Computed values

Crystal & System & Functional & Remark & Result \\
\hline
polar orthorhombic (Pca21) HfO2 with Ce on 6.25% of the cation sites & (001) film at -1% biaxial strain, one quasi-random Hf30Ce2O64 cell, single domain, axis 1 the long one and 3 along the polarization as counted from fluorite & DFT (LDA) & not checked against measurements & piezoelectric constant d33,f of a clamped film (along its normal) -3.16 pm/V \\
Gd-substituted polar orthorhombic Hf$_{0.5}$Zr$_{0.5}$O$_2$ with Gd on 6.25% of cation sites and 1.56% of the O sites vacant to compensate it & (111)-oriented film, ε = -3% (biaxial), one Hf$_{15}$Zr$_{15}$Gd$_2$O$_{63}$ special quasirandom structure, monodomain, x1 along the long cell axis, x3 along P referenced to fluorite & DFT (LDA) & not checked against measurements & piezoelectric constant d33,f of a clamped film (along its normal) -5.39 pm/V \\
HfO$_2$:(Al,F) in the polar Pca2₁ phase, 12.5% cation-site Al and 6.25% anion-site F & at zero stress, single quasirandom Hf$_{28}$Al$_4$O$_{60}$F$_4$ supercell without domain walls, tensor axes: 1 long axis, 3 along P (P = 0 in fluorite) & DFT-HSE06 & not checked against measurements; a more distorted form of the stress-free polar phase is lower & piezoelectric constant d33,f of a clamped film (along c) -6.32 pm/V \\
wurtzite-structure AlN with 33.3% of its cation sites occupied by Sc & (0001)-oriented film at 0% biaxial strain, single Al$_{32}$Sc$_{16}$N$_{48}$ special quasirandom structure, monodomain & DFT (LDA) & not checked against measurements & piezoelectric constant d33,f of a clamped film (along its normal) 15.35 pm/V \\